Simulation summary

Task: estimate the r²SCAN result for Hf2Si (I4/mcm, tetragonal).
Answer: resistivity temperature coefficient α at 300 K 0.37 % per K, resistivity ρ at T = 77 K 3.6 μΩ cm, electrical resistivity ρ at 300 K of a 8 nm wire oriented along the most favourable of the three axes 22 μΩ cm, current-weighted MFP at 300 K 10 nm, Drude momentum relaxation time at 300 K 17 fs and carrier thermal conductivity at 300 K according to the Wiedemann–Franz law 32 W m⁻¹ K⁻¹

Task: estimate the PBEsol with spin–orbit coupling result for Y4Rh7Sn6 (Im-3m).
Answer: resistivity temperature coefficient α at 300 K 0.35 % per K, resistivity ρ at T = 77 K 7.1 μΩ cm, electrical resistivity ρ at 300 K of a 8 nm wire oriented along the most favourable of the three axes 62 μΩ cm, current-weighted MFP at 300 K 6.8 nm, Drude momentum relaxation time at 300 K 16 fs and carrier thermal conductivity at 300 K according to the Wiedemann–Franz law 18 W m⁻¹ K⁻¹

Q: What does PBEsol with spin–orbit coupling give for PtTe (R-3m, rhombohedral)?
A: The resistivity temperature coefficient α at 300 K is 0.35 % per K, the resistivity ρ at T = 77 K is 2.9 μΩ cm, the electrical resistivity ρ at 300 K of a 8 nm wire oriented along the most favourable of the three axes is 24 μΩ cm, the current-weighted MFP at 300 K is 8.4 nm, the Drude momentum relaxation time at 300 K is 9.8 fs and the carrier thermal conductivity at 300 K according to the Wiedemann–Franz law is 50 W m⁻¹ K⁻¹.

Task: estimate the PBEsol with spin–orbit coupling result for SrAu2Ga2 (P4/nmm, tetragonal).
Answer: resistivity temperature coefficient α at 300 K 0.34 % per K, resistivity ρ at T = 77 K 7.9 μΩ cm, electrical resistivity ρ at 300 K of a 8 nm wire oriented along the most favourable of the three axes 38 μΩ cm, current-weighted MFP at 300 K 4.3 nm, Drude momentum relaxation time at 300 K 6.1 fs and carrier thermal conductivity at 300 K according to the Wiedemann–Franz law 21 W m⁻¹ K⁻¹

Task: estimate the PBEsol with spin–orbit coupling result for fluorite-type AuGa2.
Answer: resistivity temperature coefficient α at 300 K 0.35 % per K, resistivity ρ at T = 77 K 2.1 μΩ cm, electrical resistivity ρ at 300 K of a 8 nm wire oriented along the most favourable of the three axes 21 μΩ cm, current-weighted MFP at 300 K 11 nm, Drude momentum relaxation time at 300 K 8.9 fs and carrier thermal conductivity at 300 K according to the Wiedemann–Franz law 69 W m⁻¹ K⁻¹

Q: What does PBEsol give for Ca3Pd2Ga2 (Pbcm, orthorhombic)?
A: The resistivity temperature coefficient α at 300 K is 0.35 % per K, the resistivity ρ at T = 77 K is 12 μΩ cm, the electrical resistivity ρ at 300 K of a 8 nm wire oriented along the most favourable of the three axes is 55 μΩ cm, the current-weighted MFP at 300 K is 5.4 nm, the Drude momentum relaxation time at 300 K is 15 fs and the carrier thermal conductivity at 300 K according to the Wiedemann–Franz law is 12 W m⁻¹ K⁻¹.

Task: estimate the r²SCAN result for BaCd2 (Imma).
Answer: resistivity temperature coefficient α at 300 K 0.34 % per K, resistivity ρ at T = 77 K 18 μΩ cm, electrical resistivity ρ at 300 K of a 8 nm wire oriented along the most favourable of the three axes 92 μΩ cm, current-weighted MFP at 300 K 4.9 nm, Drude momentum relaxation time at 300 K 8.0 fs and carrier thermal conductivity at 300 K according to the Wiedemann–Franz law 9.6 W m⁻¹ K⁻¹

Task: estimate the r²SCAN result for ZrTi3N4 (Cmmm, orthorhombic).
Answer: resistivity temperature coefficient α at 300 K 0.42 % per K, resistivity ρ at T = 77 K 1.9 μΩ cm, electrical resistivity ρ at 300 K of a 8 nm wire oriented along the most favourable of the three axes 25 μΩ cm, current-weighted MFP at 300 K 3.4 nm, Drude momentum relaxation time at 300 K 4.5 fs and carrier thermal conductivity at 300 K according to the Wiedemann–Franz law 35 W m⁻¹ K⁻¹

Q: What does PBEsol with spin–orbit coupling give for Pt5TlSi (P4/mmm, tetragonal)?
A: The resistivity temperature coefficient α at 300 K is 0.35 % per K, the resistivity ρ at T = 77 K is 5.6 μΩ cm, the electrical resistivity ρ at 300 K of a 8 nm wire oriented along the most favourable of the three axes is 38 μΩ cm, the current-weighted MFP at 300 K is 6.5 nm, the Drude momentum relaxation time at 300 K is 12 fs and the carrier thermal conductivity at 300 K according to the Wiedemann–Franz law is 27 W m⁻¹ K⁻¹.

Q: What does PBEsol with spin–orbit coupling give for BaSc2Sb2O (P4/mmm)?
A: The resistivity temperature coefficient α at 300 K is 0.39 % per K, the resistivity ρ at T = 77 K is 6.7 μΩ cm, the electrical resistivity ρ at 300 K of a 8 nm wire oriented along the most favourable of the three axes is 50 μΩ cm, the current-weighted MFP at 300 K is 9.6 nm, the Drude momentum relaxation time at 300 K is 20 fs and the carrier thermal conductivity at 300 K according to the Wiedemann–Franz law is 14 W m⁻¹ K⁻¹.

Q: What does r²SCAN give for CaMgGa (P-62m, hexagonal)?
A: The resistivity temperature coefficient α at 300 K is 0.36 % per K, the resistivity ρ at T = 77 K is 4.6 μΩ cm, the electrical resistivity ρ at 300 K of a 8 nm wire oriented along the most favourable of the three axes is 21 μΩ cm, the current-weighted MFP at 300 K is 6.4 nm, the Drude momentum relaxation time at 300 K is 11 fs and the carrier thermal conductivity at 300 K according to the Wiedemann–Franz law is 27 W m⁻¹ K⁻¹.

Q: What does r²SCAN give for PrRhIn (P-62m, hexagonal)?
A: The resistivity temperature coefficient α at 300 K is 0.34 % per K, the resistivity ρ at T = 77 K is 15 μΩ cm, the electrical resistivity ρ at 300 K of a 8 nm wire oriented along the most favourable of the three axes is 56 μΩ cm, the current-weighted MFP at 300 K is 2.9 nm, the Drude momentum relaxation time at 300 K is 6.0 fs and the carrier thermal conductivity at 300 K according to the Wiedemann–Franz law is 10 W m⁻¹ K⁻¹.

Task: estimate the PBEsol with spin–orbit coupling result for Nb3AsTe3 (P6_3/m, hexagonal).
Answer: resistivity temperature coefficient α at 300 K 0.36 % per K, resistivity ρ at T = 77 K 15 μΩ cm, electrical resistivity ρ at 300 K of a 8 nm wire oriented along the most favourable of the three axes 79 μΩ cm, current-weighted MFP at 300 K 5.9 nm, Drude momentum relaxation time at 300 K 18 fs and carrier thermal conductivity at 300 K according to the Wiedemann–Franz law 7.7 W m⁻¹ K⁻¹

Q: What does PBEsol with spin–orbit coupling give for WPt2 (Immm)?
A: The resistivity temperature coefficient α at 300 K is 0.36 % per K, the resistivity ρ at T = 77 K is 2.7 μΩ cm, the electrical resistivity ρ at 300 K of a 8 nm wire oriented along the most favourable of the three axes is 13 μΩ cm, the current-weighted MFP at 300 K is 6.2 nm, the Drude momentum relaxation time at 300 K is 9.4 fs and the carrier thermal conductivity at 300 K according to the Wiedemann–Franz law is 45 W m⁻¹ K⁻¹.

Task: estimate the PBEsol result for HoVB4 (Pbam, orthorhombic).
Answer: resistivity temperature coefficient α at 300 K 0.50 % per K, resistivity ρ at T = 77 K 2.4 μΩ cm, electrical resistivity ρ at 300 K of a 8 nm wire oriented along the most favourable of the three axes 57 μΩ cm, current-weighted MFP at 300 K 13 nm, Drude momentum relaxation time at 300 K 39 fs and carrier thermal conductivity at 300 K according to the Wiedemann–Franz law 18 W m⁻¹ K⁻¹

Task: estimate the PBEsol with spin–orbit coupling result for Ca2PdPt2 (Immm, orthorhombic).
Answer: resistivity temperature coefficient α at 300 K 0.35 % per K, resistivity ρ at T = 77 K 3.2 μΩ cm, electrical resistivity ρ at 300 K of a 8 nm wire oriented along the most favourable of the three axes 30 μΩ cm, current-weighted MFP at 300 K 18 nm, Drude momentum relaxation time at 300 K 26 fs and carrier thermal conductivity at 300 K according to the Wiedemann–Franz law 43 W m⁻¹ K⁻¹